DFT results

[PET-MAD-S 1.6 (machine-learned potential)] tetragonal Nb2TaZr (space group P4/mmm, #123): G_Hill = 33.33 GPa, isotropic Young's modulus in the Voigt–Reuss–Hill (VRH) scheme = 91.17 GPa, elastic modulus C11 = 157.8 GPa, elastic modulus C12 = 96.34 GPa, elastic modulus C13 = 86.73 GPa, elastic modulus C33 = 178.7 GPa